r2SCAN+rVV10 gives the (11-2) facet of BaPd2Bi2 intermetallic (space group #11) a specific surface energy of 0.83 J m-2.

r2SCAN+rVV10 predicts that the (310) facet of Rh4AgIn5 intermetallic (space group #83) has a workfunction of 4.64 eV.

r2SCAN+rVV10 predicts that Hf2ZrGe3Sb2Te (space group P4/nmm) has a shear modulus of elasticity of 60 GPa and an E of 141 GPa.

r2SCAN predicts that the copper zinc tantalum oxide Cu3Zn2TaO6 (space group #12) has a crystallographic density D_x of 6.94 g/cm^3, an E_hull (compound itself excluded from the hull) of 63 meV/atom and a cohesive energy per atom of 4.89 eV per atom.

r2SCAN gives Sc2Se2S (space group C2/m) a shear modulus of elasticity of 38 GPa and an E of 94 GPa.

HSE06 predicts that Cm3TaO7 (space group #40) has a calculated E_g^dir of 4.52 eV.

r2SCAN+U predicts that Al4Mo2O9 (space group P-3c1) has a net magnetic moment μ of 0.00 Bohr magnetons per atom.

HSE06 with spin-orbit coupling predicts that the rubidium lead bismuth selenide RbPb2BiSe4 (space group #25) has a calculated energy gap of 0.18 eV.

HSE06 predicts that O6 Si2 Sn1 (space group #15) has a V/N of 12.6 Å³/atom.

r2SCAN+rVV10 predicts that the barium zirconium bismuth oxide Ba40ZrBi15O16 (space group #139) (remark: the magnetic order is undecided) has a largest atomic magnetic moment of 2.45 μ_B, a saturation magnetization of 0.00 T and an energy of the lowest non-ferromagnetic order relative to the ferromagnetic state of -1 meV per magnetic atom.

r2SCAN gives copper metavanadate (space group #60) a ΔE_f of -2.09 eV per atom.

r2SCAN+rVV10 predicts that Hg2CdZn2Be3Te8 (space group P-4) has a V/N of 27.9 Å³/atom.

r2SCAN, against HSE06's band edges predicts that sodium incorporated on the strontium sublattice (Na_Sr) in strontium tin telluride Sr3SnTe4 (space group #65) has an acceptor level above the VBM of 0.28 eV, an ionisation energy of the defect's deepest level with respect to the closer band edge of 0.28 eV, an acceptor PL peak energy of 1.76 eV and a classical energy barrier to non-radiative capture at the defect of 2.41 eV.

RPBE predicts that the (110) facet of Sc2RuSn intermetallic (space group #225) has a RPBE adsorption energy of N of -1.40 eV.

r2SCAN+U gives Co1 Cs1 Ge1 O4 (space group #33) a first-stage gravimetric O2 release capacity of 1.7 %.

r2SCAN+U+rVV10 gives the (010) facet of cesium molybdenum rhenium oxide CsMoReO7 (space group #9) a specific surface energy of 0.22 J m-2.